Simulation summary

- clean anatase TiO2(101) surface, surface Ti atom (bonded to 5 O, and to Cl of the adsorbate; 0.6 Å below the adsorbate-free surface's top heavy atom) beside reacted SiHCl3 (split into Cl2HSi (on O and Ti) and Cl (on Ti)), coverage 0.86 per nm²: HSE06 ΔSCF on r²SCAN+rVV10 geometries (remark: its lab check passed, but had no case like this; its calibration, in a metal, may not carry over; other products may be lower; less sure for a transition metal in a compound) Ti 2p3/2 core ionization energy (relative to the vacuum level of the surface with no adsorbate, calibrated using one experimental peak) 463.85 eV
- monoclinic HfO2(010) between TiN(001) electrodes with 7.5 more O per nm², Ti atom (bonded to 1 O at 1.81 Å and 5 N at 2.04 to 2.21 Å; 2.7 Å from the defect's centre; in the electrode's outer plane) at H on O's site (2.0 Å into the monoclinic HfO2(010) from the electrode's outer plane) in a stack: LAK ΔSCF on r²SCAN geometries (remark: atoms' shifts narrowly missed their lab check; one small model of the interface; includes a wider rearrangement of the stack; atoms move off their sites) Ti 2p3/2 CEBE (zero at E_F, scale calibrated to one measured line) 455.75 eV, Ti 2p core-level shift relative to the mean binding energy inside the defect-free electrode 0.73 eV
- orthorhombic Hf0.5Zr0.5O2 thin film between (111)-oriented TiN electrodes, Ti atom (bonded to 3 N at 2.04 to 2.13 Å, 1 O at 2.25 Å and 1 Si at 2.57 Å; bonded to the added Si; in the electrode's outer plane that the polarization points towards) at Si on Zr's site (2.1 Å into the orthorhombic Hf0.5Zr0.5O2 from the electrode's outer plane that the polarization points towards) in a stack: LAK ΔSCF on r²SCAN geometries (remark: atoms' shifts narrowly missed their lab check; one small model of the interface; includes a wider rearrangement of the stack; atoms move off their sites; the stack's own moments are left out) Ti 2p3/2 CEBE (zero at E_F, scale calibrated to one measured line) 454.40 eV, Ti 2p core-level shift relative to the mean binding energy inside the defect-free electrode -0.58 eV
- clean C54-TiSi2(001), surface Ti atom (bonded to H and 8 Si; level with the adsorbate-free surface's top heavy atom) beside intact adsorbed SiH(NMe2)3, coverage 0.64 per nm²: RPBE ΔSCF on r²SCAN+rVV10 geometries (remark: its lab check passed, but had no case like this; the thin slab distorts; the surface is metastable, as it has a lower form; its calibration, in a metal, may not carry over) BE(Ti 2p3/2) relative to the Fermi edge with single-line experimental calibration 453.82 eV
- bare Mo(110) surface, Ti atom (bonded to 4 I, and to 4 Mo of the surface) of intact adsorbed TiI4, coverage 0.89 per nm²: RPBE ΔSCF on r²SCAN+rVV10 geometries (remark: its lab check passed, but had no case like this; partly dissociated, with a bond stretched by over 18%; its calibration, in a metal, may not carry over; at best metastable, as a reacted form is lower; less sure for a transition metal in a compound) BE(Ti 2p3/2) relative to the Fermi edge with single-line experimental calibration 453.88 eV
- clean (100) surface of TiN, surface Ti atom (bonded to H and 5 N, and to Si of the adsorbate; 0.1 Å below the adsorbate-free surface's top heavy atom) beside intact adsorbed SiH3, coverage 0.86 per nm²: RPBE ΔSCF on r²SCAN+rVV10 geometries (remark: its lab check passed, but had no case like this; its calibration, in a metal, may not carry over) BE(Ti 2p3/2) relative to the Fermi edge with single-line experimental calibration 454.87 eV
- bare Ir(111), Ti atom (in C4H12N2Ti; bonded to 2 N, and to 3 Ir of the surface) of the adsorbed product of the step Ti(NMe2)3* → Ti(NMe2)2* + NMe2* (earlier: Ti(NMe2)4 dissociates at its bond to NMe2), coverage 0.98 per nm²: RPBE ΔSCF on r²SCAN+rVV10 geometries (remark: its lab check passed, but had no case like this; its calibration, in a metal, may not carry over; the product may have lower forms; less sure for a transition metal in a compound) BE(Ti 2p3/2) relative to the Fermi edge with single-line experimental calibration 454.54 eV
- a-HfO2/a-SiO2 capacitor with TiN(001) top and bottom electrodes and an extra 1.7 O atoms per nm², Ti atom (bonded to 5 N at 2.05 to 2.25 Å and 1 Si at 2.87 Å; 1.9 Å from the defect's centre; in the electrode's outer plane against the amorphous SiO2) at an O vacancy (2.0 Å into the amorphous SiO2 from the electrode's outer plane) in a stack: r²SCAN ΔSCF (remark: atoms' shifts narrowly missed their lab check; one small model of the interface; the stack has a lower, rebuilt form) Ti 2p3/2 CEBE (zero at E_F, scale calibrated to one measured line) 455.56 eV, Ti 2p core-level shift relative to the mean binding energy inside the defect-free electrode 0.44 eV
- amorphous HfO2 with 6.7 OH per nm², Ti atom (in C9H21O3Ti; bonded to 3 O, and to 2 O of the surface) of the adsorbed product of the step O-H* + Ti(OiPr)4 → O-Ti(OiPr)3* + iPrOH, coverage 0.84 per nm²: r²SCAN ΔSCF on r²SCAN+rVV10 geometries (remark: its lab check passed, but had no case like this; one small patch, and a learned potential made the glass; its calibration, in a metal, may not carry over; the product may have lower forms; less sure for a transition metal in a compound) Ti 2p3/2 core ionization energy (relative to the vacuum level of the surface with no adsorbate, calibrated using one experimental peak) 461.73 eV
- bare MgO(100), Ti atom (bonded to 4 O, and to O of the surface) of intact adsorbed Ti(OiPr)4, coverage 0.57 per nm²: r²SCAN ΔSCF on r²SCAN+rVV10 geometries (remark: its lab check passed, but had no case like this; its calibration, in a metal, may not carry over; less sure, as electrons probably drifted into a level that the hole pulls down; less sure for a transition metal in a compound) Ti 2p3/2 core ionization energy (relative to the vacuum level of the surface with no adsorbate, calibrated using one experimental peak) 461.80 eV
- clean (0001) surface of β-Si3N4, Ti atom (bonded to 4 N, and to N of the surface) of intact adsorbed Ti(NMe2)4, coverage 0.67 per nm²: PBEsol ΔSCF on r²SCAN+rVV10 geometries (remark: its lab check passed, but had no case like this; the surface is metastable, as it has a lower form; its calibration, in a metal, may not carry over; at best metastable, as a reacted form is lower; less sure, as electrons probably drifted into a level that the hole pulls down; less sure for a transition metal in a compound) Ti 2p3/2 core ionization energy (relative to the vacuum level of the surface with no adsorbate, calibrated using one experimental peak) 462.34 eV
- pristine (-111) facet of m-ZrO2, Ti atom (in Cl3Ti; bonded to 3 Cl, and to 2 O of the surface) of the adsorbed product of the step TiCl3* → TiCl2* + Cl* (earlier: TiCl4 dissociates at its bond to Cl), coverage 0.75 per nm²: HSE06 ΔSCF on r²SCAN+rVV10 geometries (remark: its lab check passed, but had no case like this; its calibration, in a metal, may not carry over; the product may have lower forms; less sure, as electrons probably drifted into a level that the hole pulls down; less sure for a transition metal in a compound) Ti 2p3/2 core ionization energy (relative to the vacuum level of the surface with no adsorbate, calibrated using one experimental peak) 463.04 eV